Computed values

PBEsol on r²SCAN geometries run on tetragonal IrO2 (space group P4_2/mnm), point defect Cr(Ir), chemical-potential range limited by precipitation of the pure elements or by vacancies forming spontaneously, without other compounds as competing phases (remark: not checked against measurements) finished: solution energy (Ir-rich, Cr from bulk Cr) = -3.22 eV, solution energy (O-rich, Cr from bulk Cr) = -5.88 eV
RPBE on r²SCAN geometries run on cubic NbC (space group Fm-3m), point defect In(C) (remark: not checked against measurements; the ideal crystal is unstable in this method) finished: solution energy (against bulk In and diamond) = 6.91 eV
r2SCAN run on TaN (space group P-6m2), P trapped at a vacancy of N, P next to 6 Ta and 8 N, including the vacancy's formation, P taken from PH3 with release of H2, removed N referred to the pure element (remark: not checked against measurements) finished: solution energy (without zero-point energy) = 3.30 eV, solution energy (with zero-point energy) = 3.16 eV
PBE0-D3(BJ) on r²SCAN+rVV10 geometries run on amorphous Ta3N5, one N2 molecule, at one cell's lowest site, centred 1.84 Å from the nearest atom of the undisturbed glass, closest contact N to N 2.31 Å (remark: not checked against measurements; a learned potential made the glass; bonds of the glass change; for the intact gas, which may also react with the glass) finished: solution energy (from the free gas, negative if bound) = 1.08 eV
r2SCAN run on tetragonal Ti2N (space group P4_2/mnm), point defect Pd(Ti) (remark: not checked against measurements) finished: solution energy (against bulk Pd and bulk Ti) = 2.85 eV
r²SCAN+rVV10 on rescaled r²SCAN geometries run on trigonal Ta2N (space group P-31m), point defect C(i), minimum-energy position, for CH4 decomposing to dissolved C and free H2 (remark: not checked against measurements; the lowest interstitial has a host atom off its site, which may take a high barrier to reach; in the undisturbed crystal it would dissolve less, bind to vacancies more strongly and perhaps move faster) finished: solution energy (without zero-point energy) = 0.86 eV, solution energy (with zero-point energy from r2SCAN) = 0.32 eV
RPBE on r²SCAN geometries run on cubic HfN (space group Fm-3m), point defect Bi(Hf) (remark: not checked against measurements) finished: solution energy (against bulk Bi and bulk Hf) = 7.29 eV
r²SCAN+rVV10 on r²SCAN geometries run on amorphous Ga2O3 with one added Ag atom, in charge state +1, EF = (E_VBM + E_CBM)/2, averaged over the most favourable site per cell (remark: not checked against measurements; a learned potential made the glass) finished: solution energy (against bulk Ag) = -0.18 eV, solution energy (against a free Ag atom) = -3.35 eV
PBEsol on rescaled r²SCAN geometries run on cubic OsAl (space group Pm-3m), Ar trapped at a vacancy of Al, Ar coordinated by 7 Al + 4 Os, with an Os_Al antisite, including the vacancy formation energy, μ_Ar from Ar gas, μ_Al of elemental Al (remark: not checked against measurements) finished: solution energy (without zero-point energy) = 8.86 eV, solution energy (with zero-point energy from r2SCAN) = 8.90 eV
PBEsol on r²SCAN geometries run on an extra Be atom in amorphous Ta50Si20N30, relaxed from the largest voids, mean over sites (remark: not checked against measurements; a learned potential made the glass) finished: solution energy (against bulk Be) = 0.02 eV
PBE0-D3(BJ) on r²SCAN+rVV10 geometries run on HfAl2O5 in the amorphous state, one H2 molecule, guest in the most stable position of one cell, its centre 2.39 Å from the nearest atom of the empty glass, nearest guest–host pair H–O at 2.16 Å (remark: not checked against measurements; a learned potential made the glass; for the intact gas, which may also react with the glass) finished: solution energy (from the free gas, negative if bound) = 0.08 eV
PBEsol on r²SCAN geometries run on cubic Ni3Si (space group Pm-3m), point defect Cd(Si), chemical-potential range limited by precipitation of the pure elements or by vacancies forming spontaneously, without other compounds as competing phases (remark: not checked against measurements) finished: solution energy (Ni-rich, Cd from bulk Cd) = 0.82 eV, solution energy (Si-rich, Cd from bulk Cd) = 2.94 eV